DFT results

Formula; Symmetry; Functional; Result
KPt(PO4)2; P-3; DFT-r2SCAN; m(Pt) 0.23 μB
NaCaNpBr6; P-31c; r2SCAN+rVV10; m(Np) 3.75 μB